First-principles data

PuAl3 (space group Pm-3m) by PBEsol (remark: not the ground state) → avg. Fermi velocity vF 1.465 10⁵ m/s
NbV7B8 (space group C2, No. 5), (001) in-plane biaxial strain of +3% by PET-MAD-S 1.6 (machine-learned potential) → strain energy 30.28 meV/atom, average in-plane normal stress (+ tensile, − compressive) 16.34 GPa
Mn4Pt2CuAg (space group C222, No. 21) by HSE06 → DOS within ~0.2 eV of EF 0.292 states/eV per atom, spin polarisation in the vicinity of the Fermi level 2.00 %, largest on-site spin moment 4.291 μB
Cd2AuZn3 (space group R-3m, No. 166) by PBEsol → DOS within ~0.2 eV of EF 0.248 states/eV per atom
Ag2HgSnS2Te2 (space group C2, No. 5) by PBEsol (remark: doubtful: the gap is so narrow that the bands may be crossed or inverted) → computed minimum vertical band gap 0.067 eV
Mg2AgF5 (space group Cmcm), -2% biaxial strain in the (001) plane by HSE06 → maximum first-shell Ag–neighbour separation r_max 2.431 Å, strain component in the direction normal to (001) 1.802 %
HgZnS2 (space group P63mc), on the lattice of HgZnSe2 by PBEsol → isotropic shear modulus μ (Hill approximation) 21.57 GPa, Hill Young's modulus EH 52.94 GPa, C11 58.91 GPa, C12 20.89 GPa, C13 13.41 GPa, C33 78.30 GPa
Ca4HgSe5 (space group R-3m, No. 166) by r2SCAN-L (remark: doubtful: it includes the strain energy of another functional's geometry) → E_form -1.8 eV/atom